According to r²SCAN, BaCo2Ga6Al3 (P6/mmm) has a reflectance at a wavelength of 450 nm of 58 %, a reflectance at a wavelength of 550 nm of 59 %, a reflectance at a wavelength of 633 nm of 60 % and a reflectance at a wavelength of 650 nm of 60 %. At the r²SCAN level, HfSc2Ca3As6 (C2/m, #12) shows a reflectance at a wavelength of 450 nm of 30 %, a reflectance at a wavelength of 550 nm of 36 %, a reflectance at a wavelength of 633 nm of 37 % and a reflectance at a wavelength of 650 nm of 37 %. At the r²SCAN level, BaPtIn6 (P4/mmm) shows a reflectance at a wavelength of 450 nm of 62 %, a reflectance at a wavelength of 550 nm of 61 %, a reflectance at a wavelength of 633 nm of 58 % and a reflectance at a wavelength of 650 nm of 58 %. According to r²SCAN, Sn (Pm-3m, #221) has a reflectance at a wavelength of 450 nm of 92 %, a reflectance at a wavelength of 550 nm of 93 %, a reflectance at a wavelength of 633 nm of 94 % and a reflectance at a wavelength of 650 nm of 94 %. At the r²SCAN level, Ga3Ru4Mo (I4/mmm, #139) shows a reflectance at a wavelength of 450 nm of 59 %, a reflectance at a wavelength of 550 nm of 56 %, a reflectance at a wavelength of 633 nm of 53 % and a reflectance at a wavelength of 650 nm of 54 %. At the r²SCAN level, AgGa3Al6 (Cmc21) shows a reflectance at a wavelength of 450 nm of 85 %, a reflectance at a wavelength of 550 nm of 85 %, a reflectance at a wavelength of 633 nm of 85 % and a reflectance at a wavelength of 650 nm of 85 %. According to r²SCAN, ZnPd2Y (P6_3/mmc, #194) has a reflectance at a wavelength of 450 nm of 43 %, a reflectance at a wavelength of 550 nm of 45 %, a reflectance at a wavelength of 633 nm of 56 % and a reflectance at a wavelength of 650 nm of 59 %. At the r²SCAN level, CaSi2 (P4_332, #212) shows a reflectance at a wavelength of 450 nm of 49 %, a reflectance at a wavelength of 550 nm of 51 %, a reflectance at a wavelength of 633 nm of 51 % and a reflectance at a wavelength of 650 nm of 51 %. At the r²SCAN level, Al2Y3La (Pmc2_1, #26) shows a reflectance at a wavelength of 450 nm of 51 %, a reflectance at a wavelength of 550 nm of 53 %, a reflectance at a wavelength of 633 nm of 56 % and a reflectance at a wavelength of 650 nm of 57 %. At the r²SCAN level, Ru2CrNb3 (Cmmm, #65) shows a reflectance at a wavelength of 450 nm of 58 %, a reflectance at a wavelength of 550 nm of 62 %, a reflectance at a wavelength of 633 nm of 63 % and a reflectance at a wavelength of 650 nm of 63 %. At the r²SCAN level, Al2Au3Y (Cmmm, #65) shows a reflectance at a wavelength of 450 nm of 51 %, a reflectance at a wavelength of 550 nm of 48 %, a reflectance at a wavelength of 633 nm of 51 % and a reflectance at a wavelength of 650 nm of 52 %. At the r2SCAN+rVV10 level, HgSe (P6_3/m, #176) shows a reflectance at a wavelength of 450 nm of 27 %, a reflectance at a wavelength of 550 nm of 25 %, a reflectance at a wavelength of 633 nm of 25 % and a reflectance at a wavelength of 650 nm of 25 %. At the r²SCAN level, Y2Zn16Al (R3m) shows a reflectance at a wavelength of 450 nm of 68 %, a reflectance at a wavelength of 550 nm of 62 %, a reflectance at a wavelength of 633 nm of 61 % and a reflectance at a wavelength of 650 nm of 61 %. At the r²SCAN level, GaAgSrGe2 (I-4m2, #119) shows a reflectance at a wavelength of 450 nm of 53 %, a reflectance at a wavelength of 550 nm of 55 %, a reflectance at a wavelength of 633 nm of 52 % and a reflectance at a wavelength of 650 nm of 51 %. According to r²SCAN, Pd3TiMg2 (P4/mmm, #123) has a reflectance at a wavelength of 450 nm of 45 %, a reflectance at a wavelength of 550 nm of 58 %, a reflectance at a wavelength of 633 nm of 57 % and a reflectance at a wavelength of 650 nm of 57 %. According to r²SCAN, Y2IrSn6 (Cmmm) has a reflectance at a wavelength of 450 nm of 48 %, a reflectance at a wavelength of 550 nm of 50 %, a reflectance at a wavelength of 633 nm of 52 % and a reflectance at a wavelength of 650 nm of 52 %. At the r²SCAN level, Ag2NaF4 (I4_1/amd, #141) shows a reflectance at a wavelength of 450 nm of 10 %, a reflectance at a wavelength of 550 nm of 7 %, a reflectance at a wavelength of 633 nm of 6 % and a reflectance at a wavelength of 650 nm of 6 %. According to r²SCAN, Pt4Pd8Y (I4/mmm, #139) has a reflectance at a wavelength of 450 nm of 58 %, a reflectance at a wavelength of 550 nm of 60 %, a reflectance at a wavelength of 633 nm of 64 % and a reflectance at a wavelength of 650 nm of 65 %. According to r2SCAN+rVV10, ordered LaSb0.25P0.75 (Pmmm, #47) has a reflectance at a wavelength of 450 nm of 34 %, a reflectance at a wavelength of 550 nm of 31 %, a reflectance at a wavelength of 633 nm of 33 % and a reflectance at a wavelength of 650 nm of 34 %. At the r²SCAN level, Pt2Sc3La (Pmc2_1, #26) shows a reflectance at a wavelength of 450 nm of 42 %, a reflectance at a wavelength of 550 nm of 50 %, a reflectance at a wavelength of 633 nm of 56 % and a reflectance at a wavelength of 650 nm of 56 %. At the r²SCAN level, Sn2Zr3ScC2 (P3m1, #156) shows a reflectance at a wavelength of 450 nm of 49 %, a reflectance at a wavelength of 550 nm of 52 %, a reflectance at a wavelength of 633 nm of 50 % and a reflectance at a wavelength of 650 nm of 50 %. According to r²SCAN, Zn8Mg3Sc (R3m, #160) has a reflectance at a wavelength of 450 nm of 73 %, a reflectance at a wavelength of 550 nm of 69 %, a reflectance at a wavelength of 633 nm of 70 % and a reflectance at a wavelength of 650 nm of 70 %. At the r²SCAN level, VRuRhGa (P4mm) shows a reflectance at a wavelength of 450 nm of 56 %, a reflectance at a wavelength of 550 nm of 55 %, a reflectance at a wavelength of 633 nm of 54 % and a reflectance at a wavelength of 650 nm of 54 %. According to r²SCAN, La2Pt6As (C2/m) has a reflectance at a wavelength of 450 nm of 47 %, a reflectance at a wavelength of 550 nm of 51 %, a reflectance at a wavelength of 633 nm of 55 % and a reflectance at a wavelength of 650 nm of 55 %. At the r²SCAN level, InZn4Ag4 (I4/mmm, #139) shows a reflectance at a wavelength of 450 nm of 73 %, a reflectance at a wavelength of 550 nm of 75 %, a reflectance at a wavelength of 633 nm of 80 % and a reflectance at a wavelength of 650 nm of 81 %. According to r2SCAN+rVV10, TaZrS4 (C2/m, #12) has a reflectance at a wavelength of 450 nm of 34 %, a reflectance at a wavelength of 550 nm of 37 %, a reflectance at a wavelength of 633 nm of 33 % and a reflectance at a wavelength of 650 nm of 33 %. According to r²SCAN, Pt3ScY2Si4 (P-4m2, #115) has a reflectance at a wavelength of 450 nm of 42 %, a reflectance at a wavelength of 550 nm of 48 %, a reflectance at a wavelength of 633 nm of 50 % and a reflectance at a wavelength of 650 nm of 49 %. At the r²SCAN level, In5ZnLa (P4/mmm, #123) shows a reflectance at a wavelength of 450 nm of 64 %, a reflectance at a wavelength of 550 nm of 72 %, a reflectance at a wavelength of 633 nm of 73 % and a reflectance at a wavelength of 650 nm of 73 %. According to r²SCAN, Ga2Rh4NiMg (P4/mmm, #123) has a reflectance at a wavelength of 450 nm of 54 %, a reflectance at a wavelength of 550 nm of 57 %, a reflectance at a wavelength of 633 nm of 58 % and a reflectance at a wavelength of 650 nm of 59 %. At the r²SCAN level, Ba2RuRhGa6 (Immm) shows a reflectance at a wavelength of 450 nm of 50 %, a reflectance at a wavelength of 550 nm of 48 %, a reflectance at a wavelength of 633 nm of 50 % and a reflectance at a wavelength of 650 nm of 51 %. At the r²SCAN level, V2FeRh3 (Cmmm) shows a reflectance at a wavelength of 450 nm of 64 %, a reflectance at a wavelength of 550 nm of 66 %, a reflectance at a wavelength of 633 nm of 66 % and a reflectance at a wavelength of 650 nm of 66 %. At the r2SCAN+rVV10 level, Ta2PdSe2S4 (C2/m) shows a reflectance at a wavelength of 450 nm of 33 %, a reflectance at a wavelength of 550 nm of 34 %, a reflectance at a wavelength of 633 nm of 33 % and a reflectance at a wavelength of 650 nm of 32 %.